## Al vacancy near the SiO2/polar-Al0.25Ga0.75N interfaces, 0.6 Å into the Al0.25Ga0.75N from interface 1, the metal face, (0001), of Al0.25Ga0.75N against SiO2, at a site bonded to 3 N + 1 O
TASK results
remark: one site in one model; a metastable level in HSE06; includes a wider rearrangement of the stack; a broken-symmetry spin state; the same calculation in HSE06 missed its lab check
+1/0 CTL relative to the Al0.25Ga0.75N VBM: 1.36 eV